At the r2SCAN ΔSCF on r2SCAN+rVV10 geometries level, an O atom (in C2H6GaO3; bonded to H and O; accepting 2 H bonds from O, donating an H bond to O) of the adsorbed product of the step O-GaMe2* + O3 → O-GaMe(CH2-OOOH)* (earlier: GaMe3 binds at O-H and loses Me as CH4) on α-cristobalite SiO2(101) with 4.9 single silanols per nm² (coverage 0.61 per nm²) (remark: its lab check passed, but had no case like this; the product may have lower forms) shows a core-level O 1s binding energy (from the vacuum level of the adsorbate-free surface, calibrated to one measured line) of 538.74 eV, a core-level O 1s binding-energy shift (relative to the substrate's own line) of 0.77 eV, an initial-state part of the O 1s shift (relative to the substrate's own line) of 1.34 eV and a final-state (screening) part of the O 1s shift (relative to the substrate's own line) of -0.57 eV.
At the r2SCAN ΔSCF on r2SCAN+rVV10 geometries level, a surface O atom (bonded to Ir, and to B of the adsorbate; 0.8 Å above the adsorbate-free surface's top heavy atom) beside intact adsorbed BCl3 on (2×2) phase of fcc-site O on Ir(111) at 1/4 ML coverage (adsorbate coverage of 0.98 per nm²) (remark: its lab check passed, but had no case like this; partly dissociated, with a bond stretched by over 18%; a bond of the surface opens) shows a core-level O 1s binding energy (from the Fermi level, calibrated to one measured line) of 529.51 eV.
According to r2SCAN ΔSCF on r2SCAN+rVV10 geometries, a surface O atom (bonded to 2 Al, and to Hf of the adsorbate; accepting an H bond from O; level with the adsorbate-free surface's top heavy atom) beside the adsorbed product of the step O-HfCl3* + H2O → O-HfCl2(OH)* + HCl (earlier: HfCl4 binds at O-H and loses Cl as HCl) on hydroxylated α-Al₂O₃(0001) termination with 15.3 μ-OH/nm² (adsorbate coverage of 0.73 per nm²) (remark: its lab check passed, but had no case like this; the product may have lower forms) has a core-level O 1s binding energy (from the vacuum level of the adsorbate-free surface, calibrated to one measured line) of 534.11 eV, a core-level O 1s binding-energy shift (relative to the substrate's own line) of -0.13 eV, an initial-state part of the O 1s shift (relative to the substrate's own line) of 0.02 eV and a final-state (screening) part of the O 1s shift (relative to the substrate's own line) of -0.15 eV.
According to PBEsol ΔSCF on r2SCAN+rVV10 geometries, a surface O atom (bonded to Ga, Zn and In, and to Zn of the adsorbate; 2.1 Å below the adsorbate-free surface's top heavy atom) beside the adsorbed product of the step O-ZnEt* + H2O → O-Zn(OH)* + C2H6 (earlier: ZnEt2 binds at O-H and loses Et as C2H6) on amorphous InGaZnO₄ with a surface OH density of 6.9 nm⁻² (adsorbate coverage of 0.86 per nm²) (remark: its lab check passed, but had no case like this; one small patch, and a learned potential made the glass; the surface is metastable, as it has a lower form; the product may have lower forms) has a core-level O 1s binding energy (from the vacuum level of the adsorbate-free surface, calibrated to one measured line) of 535.14 eV and a core-level O 1s binding-energy shift (relative to the substrate's own line) of 0.50 eV.
At the RPBE ΔSCF on r2SCAN+rVV10 geometries level, an O atom (in OH; bonded to H, and to Si of the surface) of reacted acetic acid (split into C2H3O (on Ni and Si) and OH (on Si)) on bare NiSi(010), in the setting Pnma, whose b is the shortest axis (coverage 0.89 per nm²) (remark: its lab check passed, but had no case like this; the thin slab distorts; the surface is metastable, as it has a lower form; other products may be lower) shows a core-level O 1s binding energy (from the Fermi level, calibrated to one measured line) of 531.33 eV.
At the HSE06 ΔSCF on r2SCAN+rVV10 geometries level, an O atom (bonded to C) of gaseous acetaldehyde (MeCHO) (free gas-phase molecule) shows a core-level O 1s binding energy (from the vacuum level, calibrated to one measured line) of 538.46 eV and a core-level O 1s binding-energy shift (relative to O bonded to 2 H in gaseous H2O) of -1.44 eV.
According to HSE06 ΔSCF on r2SCAN+rVV10 geometries, a surface O atom (bonded to 3 Zr, and to Hf of the adsorbate; 0.3 Å below the adsorbate-free surface's top heavy atom) beside intact adsorbed HfCp(NMe2)3 on bare, unpassivated (-111) surface of the monoclinic polymorph of ZrO₂ (adsorbate coverage of 0.75 per nm²) (remark: its lab check passed, but had no case like this) has a core-level O 1s binding energy (from the vacuum level of the adsorbate-free surface, calibrated to one measured line) of 534.95 eV and a core-level O 1s binding-energy shift (relative to the substrate's own line) of -0.23 eV.
According to HSE06 ΔSCF on r2SCAN+rVV10 geometries, a surface O atom (bonded to 2 H and Hf; donating an H bond to Br, donating an H bond to O; 0.1 Å below the adsorbate-free surface's top heavy atom) beside reacted HBr (split into Br (with no bond to the surface) and H (on O)) on amorphous HfO₂ with a surface OH density of 6.7 nm⁻² (adsorbate coverage of 0.84 per nm²) (remark: its lab check passed, but had no case like this; one small patch, and a learned potential made the glass; other products may be lower) has a core-level O 1s binding energy (from the vacuum level of the adsorbate-free surface, calibrated to one measured line) of 537.50 eV and a core-level O 1s binding-energy shift (relative to the substrate's own line) of 3.15 eV.
At the PBEsol ΔSCF on r2SCAN+rVV10 geometries level, an O atom (bonded to C and Ti; one of 3 alike) of gaseous trimethoxo(pentamethylcyclopentadienyl)titanium (Ti(C5Me5)(OMe)3) (isolated molecule) shows a core-level O 1s binding energy (from the vacuum level, calibrated to one measured line) of 536.34 eV and a core-level O 1s binding-energy shift (relative to O bonded to 2 H in gaseous H2O) of -3.56 eV.
At the RPBE ΔSCF on r2SCAN+rVV10 geometries level, an O atom (bonded to C and Ti; one of 4 alike) of gaseous tetraethoxotitanium (Ti(OEt)4) (free gas-phase molecule) shows a core-level O 1s binding energy (from the vacuum level, calibrated to one measured line) of 536.45 eV and a core-level O 1s binding-energy shift (relative to O bonded to 2 H in gaseous H2O) of -3.45 eV.
At the HSE06 ΔSCF on r2SCAN+rVV10 geometries level, an O atom (in C3H7O; bonded to C, and to Si of the surface) of reacted acetone (turned into C3H7O (with H from the slab, on Si)) on OH- and H-passivated Si(100)-2×1 (one of each per dimer, OH lining one side of the row and H the other) (adsorbate coverage of 0.85 per nm²) (remark: other products may be lower) shows a core-level O 1s binding energy (from the vacuum level of the adsorbate-free surface, calibrated to one measured line) of 535.78 eV.
At the PBEsol ΔSCF on r2SCAN geometries level, an O atom (bonded to 1 Ti at 1.96 Å and 2 Hf at 2.14 to 2.17 Å; 2.8 Å from the defect's centre; 1.9 Å into the monoclinic HfO2(010) from the electrode's outer plane) at an N vacancy (in the electrode's outer plane) in a stack of MIM structure with a monoclinic HfO₂(010) dielectric, TiN(001) electrodes and 7.5 × 10¹⁴ cm⁻² of excess O (remark: atoms' shifts narrowly missed their lab check; one small model of the interface; includes a wider rearrangement of the stack; atoms move off their sites; the oxide's binding energies are probably too high) shows a core-level O 1s binding energy (from the Fermi level, calibrated to one measured line) of 530.64 eV.
At the HSE06 ΔSCF on r2SCAN+rVV10 geometries level, a surface O atom (bonded to 4 La; 2.4 Å below the surface's top heavy atom; one of 5 alike) of hydroxyl-terminated hexagonal La₂O₃(0001) with a surface OH density of 10.0 nm⁻² (remark: its lab check passed, but had no case like this; one of several forms of this termination; the surface is metastable, as it has a lower form; a little less sure, as it converged slowly) shows a core-level O 1s binding energy (from the vacuum level, calibrated to one measured line) of 532.10 eV.
According to RPBE ΔSCF on r2SCAN+rVV10 geometries, an O atom (bonded to C, and to Si of the surface; one of 2 alike) of intact adsorbed CO2 on clean CoSi₂(111) surface with Si–Co–Si trilayer termination (adsorbate coverage of 0.91 per nm²) (remark: its lab check passed, but had no case like this) has a core-level O 1s binding energy (from the Fermi level, calibrated to one measured line) of 531.60 eV.
According to PBEsol ΔSCF on r2SCAN+rVV10 geometries, an O atom (in C2H5O3Zn; bonded to O and C) of the adsorbed product of the step O-ZnEt* + O3 → O-Zn(CH2CH2-OOOH)* (earlier: ZnEt2 binds at O-H and loses Et as C2H6) on (0001)-oriented wurtzite-phase ZnO, surface-hydroxylated to 5.6 bridging OH groups/nm² (adsorbate coverage of 0.92 per nm²) (remark: its lab check passed, but had no case like this; the slab has an unscreened polarization field; the slab's own field lowers the top's lines by roughly 0.2 eV against the substrate's; the product may have lower forms; less sure, as electrons probably drifted into a level that the hole pulls down) has a core-level O 1s binding energy (from the vacuum level of the adsorbate-free surface, calibrated to one measured line) of 537.12 eV and a core-level O 1s binding-energy shift (relative to the substrate's own line) of 3.60 eV.
At the r2SCAN ΔSCF on r2SCAN+rVV10 geometries level, an O atom (bonded to Mo, and to Ge of the surface) of intact adsorbed MoO2Cl2 on bare Ge(100) in the p(2×2) buckled-dimer reconstruction (adsorbate coverage of 0.78 per nm²) (remark: its lab check passed, but had no case like this; less sure, as electrons probably drifted into a level that the hole pulls down) shows a core-level O 1s binding energy (from the vacuum level of the adsorbate-free surface, calibrated to one measured line) of 535.60 eV.
According to RPBE ΔSCF on r2SCAN+rVV10 geometries, an O atom (bonded to C, and to Si and Ti of the surface) of intact adsorbed CF3COOH on bare C54-TiSi2(001) (coverage 0.64 per nm²) (remark: its lab check passed, but had no case like this; the thin slab distorts; the surface is metastable, as it has a lower form) has a core-level O 1s binding energy (from the Fermi level, calibrated to one measured line) of 532.23 eV.
According to r2SCAN ΔSCF on r2SCAN+rVV10 geometries, an O atom (in C2F3O2; bonded to C) of reacted CF3COOH (split into C2F3O2 (on Mo) and H (on Mo)) on Mo(110), with half a layer of O in threefold hollows (2×1) (coverage 0.89 per nm²) (remark: its lab check passed, but had no case like this; other products may be lower) has a core-level O 1s binding energy (from the Fermi level, calibrated to one measured line) of 531.38 eV.
According to r2SCAN ΔSCF on r2SCAN+rVV10 geometries, an O atom (in HO2; bonded to O, and to Si of the surface; accepting an H bond from O) of reacted O3 (split into OH (with H from the slab, on Si) and HO2 (with H from the slab, on Si)) on 4H-SiC(0001):H (one H on every first-layer Si) (adsorbate coverage of 1.02 per nm²) (remark: other products may be lower; less sure, as electrons probably drifted into a level that the hole pulls down) has a core-level O 1s binding energy (from the vacuum level of the adsorbate-free surface, calibrated to one measured line) of 538.17 eV.
At the RPBE ΔSCF on r2SCAN+rVV10 geometries level, a surface O atom (bonded to 3 Ru, and to Al of the adsorbate; 0.1 Å above the adsorbate-free surface's top heavy atom) beside intact adsorbed AlH3(NMe3) on Ru(0001), with a quarter layer of O in hcp hollows (2×2) (coverage 0.99 per nm²) (remark: its lab check passed, but had no case like this; at best metastable, as a reacted form is lower) shows a core-level O 1s binding energy (from the Fermi level, calibrated to one measured line) of 530.43 eV.
At the PBEsol ΔSCF on r2SCAN+rVV10 geometries level, an O atom (in OH; bonded to H, and to 2 Cu of the surface) of reacted H2O2 (split into 2 × OH (on Cu)) on bare Cu(111) (coverage 1.14 per nm²) (remark: other products may be lower) shows a core-level O 1s binding energy (from the Fermi level, calibrated to one measured line) of 530.66 eV.
According to RPBE ΔSCF on r2SCAN+rVV10 geometries, an O atom (bonded to C and Ga; one of 6 alike) of gaseous tris(acetylacetonato)gallium (Ga(acac)3) (free gas-phase molecule) (remark: its lab check passed, but lacked some of these elements) has a core-level O 1s binding energy (from the vacuum level, calibrated to one measured line) of 536.67 eV and a core-level O 1s binding-energy shift (relative to O bonded to 2 H in gaseous H2O) of -3.23 eV.
At the PBEsol ΔSCF on r2SCAN+rVV10 geometries level, a surface O atom (bonded to 3 In; 0.4 Å below the surface's top heavy atom; one of 3 alike) of bare (111) surface of cubic bixbyite In₂O₃ shows a core-level O 1s binding energy (from the vacuum level, calibrated to one measured line) of 534.73 eV and a core-level O 1s binding-energy shift (relative to the substrate's own line) of -0.38 eV.
According to r2SCAN ΔSCF, the mean line of the regular O atoms 3 to 5.5 Å from the metal in the amorphous SiO2 in a stack of HfO₂/SiO₂ (both amorphous) between (001)-oriented TiN electrodes with O added at an areal density of 1.7 nm⁻² (remark: one small model of the interface; the oxide's binding energies are probably too high) has a core-level O 1s binding energy (from the Fermi level, calibrated to one measured line) of 532.67 eV.